DFT results

rutile titanium dioxide in P42/mnm, no. 136, (H_{i} + H_{i}) complex, charge 0, spin 1, about C1 symmetry, nucleus: Ti with 6 O at 1.99 to 2.04 Å, 7.49 Å from the atom with the most spin / DD-PBE0 on HSE06 geometries (remark: not checked against measurements) / C_Q(⁴⁷Ti) 21.1 MHz
antiferrodistortive strontium titanate, W_{Ti}, charge +1, spin 1/2, about C1 symmetry, nucleus: Ti with 6 O at 1.88 to 2.02 Å, 3.92 Å from the atom with the most spin / DD-PBE0 on HSE06 geometries (remark: not checked against measurements; some of the distortion may be the host's own) / C_Q(⁴⁷Ti) -2.83 MHz
baddeleyite-type hafnium oxide, (Ti_{Hf} + Ba_{Hf}) complex, charge -3, spin 1/2, about C1 symmetry, nucleus: Ti with 6 O at 1.83 to 2.24 Å, part of the defect and with the most spin / HSE06 (remark: not checked against measurements; the sign means little, as η is near 1) / C_Q(⁴⁷Ti) 20.6 MHz / EFG asymmetry parameter η 0.98
4H-SiC in P63mc, Ga on Si's site next to Ti on Si's site, 4H polytype, charge 0, spin 1/2, on the hexagonal site of Si and the quasi-cubic site of Si, about Cs symmetry, nucleus: Ti with 4 C at 1.97 to 2.01 Å, part of the defect, 3.7 Å from the atom with the most spin / DD-PBE0 on HSE06 geometries (remark: not checked against measurements; probably depends on the cell's size) / C_Q(⁴⁷Ti) 15.1 MHz